W_3 cluster supported on a WSe₂ monolayer (lowest-energy geometry found, no chemical reaction with the support) was studied in GGA-PBEsol (remark: the same calculation in r2SCAN+rVV10 missed its lab check; rests on an intact structure that is metastable against reacting with the surface), where its energy gain per atom on clustering of isolated adatoms (positive if clustering is favorable) equals 2.91 eV and its energy required to detach a single atom from the cluster onto the bare surface as an isolated adatom equals 4.75 eV.

a 3-atom Co cluster on bare TiN(111), ending in Ti (lowest form found, unreacted with the surface) was studied in RPBE (remark: the same calculation in r2SCAN+rVV10 missed its lab check; the slab's magnetism may be an artefact; its magnetic state differs between methods), where its energy gain per atom on clustering of isolated adatoms (positive if clustering is favorable) equals 0.10 eV, its energy required to detach a single atom from the cluster onto the bare surface as an isolated adatom equals 0.22 eV, its ΔE per atom relative to bulk metal equals 0.29 eV and its Eb = (E_slab + n E_atom − E_cluster/slab)/n equals 4.06 eV.

the Mo_4 cluster on fluorinated α-Al₂O₃(0001) (15.3 bridging F/nm²) (lowest-energy geometry found, no chemical reaction with the support) was studied in GGA-PBEsol (remark: the same calculation in r2SCAN+rVV10 missed its lab check; a cluster changed between flat and heaped in this method; the flat form isn't level), where its energy gain per atom on clustering of isolated adatoms (positive if clustering is favorable) equals 3.08 eV, its energy required to detach a single atom from the cluster onto the bare surface as an isolated adatom equals 4.76 eV, its ΔE per atom relative to bulk metal equals 4.03 eV, its Eb = (E_slab + n E_atom − E_cluster/slab)/n equals 3.09 eV and its dissociation energy into adsorbed 2-atom and 2-atom clusters equals 3.03 eV.

Within RPBE, Cu(100)-supported Rh6 cluster (lowest-energy geometry found, no chemical reaction with the support) (remark: the same calculation in r2SCAN+rVV10 missed its lab check) is found to have an energy gain per atom on clustering of isolated adatoms (positive if clustering is favorable) of 0.67 eV, an energy required to detach a single atom from the cluster onto the bare surface as an isolated adatom of 1.29 eV, a ΔE per atom relative to bulk metal of 0.77 eV, an Eb = (E_slab + n E_atom − E_cluster/slab)/n of 4.22 eV and a dissociation energy into adsorbed 3-atom and 3-atom clusters of 1.51 eV.

Within rev-vdW-DF2, a 5-atom Mo cluster on monolayer h-BN (lowest form found, unreacted with the surface) (remark: the same calculation in r2SCAN+rVV10 missed its lab check) is found to have an energy gain per atom on clustering of isolated adatoms (positive if clustering is favorable) of 3.30 eV, an energy required to detach a single atom from the cluster onto the bare surface as an isolated adatom of 4.48 eV, a ΔE per atom relative to bulk metal of 3.20 eV, an Eb = (E_slab + n E_atom − E_cluster/slab)/n of 3.56 eV and a dissociation energy into adsorbed 3-atom and 2-atom clusters of 4.44 eV.

Mo_2/α-cristobalite SiO₂(101), Cl coverage 4.9 per nm² (lowest-energy geometry found, no chemical reaction with the support) was studied in GGA-PBEsol (remark: the same calculation in r2SCAN+rVV10 missed its lab check; rests on an intact structure that is metastable against reacting with the surface), where its energy gain per atom on clustering of isolated adatoms (positive if clustering is favorable) equals 2.32 eV, its energy required to detach a single atom from the cluster onto the bare surface as an isolated adatom equals 4.63 eV, its ΔE per atom relative to bulk metal equals 4.70 eV and its Eb = (E_slab + n E_atom − E_cluster/slab)/n equals 2.42 eV.

Within HSE06+D3(BJ)//r²SCAN+rVV10, a 6-atom Au cluster on bare β-Si₃N₄(0001) (lowest-energy geometry found, no chemical reaction with the support) (remark: the same calculation in r2SCAN+rVV10 missed its lab check; the surface is metastable, as it has a lower form) is found to have an energy gain per atom on clustering of isolated adatoms (positive if clustering is favorable) of 0.62 eV, an Eb = (E_slab + n E_atom − E_cluster/slab)/n of 3.13 eV and a dissociation energy into adsorbed 4-atom and 2-atom clusters of 0.30 eV.

Within rev-vdW-DF2, Mg5 cluster adsorbed on graphene (lowest-energy geometry found, no chemical reaction with the support) (remark: the same calculation in r2SCAN+rVV10 missed its lab check; a larger cell may hold a lower, longer shape; a cluster came too near its periodic image) is found to have an energy gain per atom on clustering of isolated adatoms (positive if clustering is favorable) of 0.22 eV, an energy required to detach a single atom from the cluster onto the bare surface as an isolated adatom of 0.26 eV, a ΔE per atom relative to bulk metal of 0.99 eV, an Eb = (E_slab + n E_atom − E_cluster/slab)/n of 0.38 eV and a dissociation energy into adsorbed 3-atom and 2-atom clusters of 0.86 eV.

Within rev-vdW-DF2, Ta_4 on fully CH₃-terminated Si(111) (one CH₃ on each top Si atom) (lowest-energy geometry found, no chemical reaction with the support) (remark: the same calculation in r2SCAN+rVV10 missed its lab check; may include a change of the surface itself; rests on an intact structure that is metastable against reacting with the surface) is found to have an energy gain per atom on clustering of isolated adatoms (positive if clustering is favorable) of 4.36 eV and an energy required to detach a single atom from the cluster onto the bare surface as an isolated adatom of 6.40 eV.

Within r²SCAN+rVV10, Sn_5 cluster supported on a MoS₂ monolayer (lowest-energy geometry found, no chemical reaction with the support) (remark: this method missed its lab check) is found to have an energy gain per atom on clustering of isolated adatoms (positive if clustering is favorable) of 1.47 eV, an energy required to detach a single atom from the cluster onto the bare surface as an isolated adatom of 2.00 eV, an Eb = (E_slab + n E_atom − E_cluster/slab)/n of 2.65 eV and a dissociation energy into adsorbed 3-atom and 2-atom clusters of 2.41 eV.